Computed values

| Crystal | Case | Theory | IP [eV] |
|---|---|---|---|
| GeSc₂Te₄ | isolated sheet, +1.6% uniaxial strain along a shortest lattice vector | SCAN | 5.52 |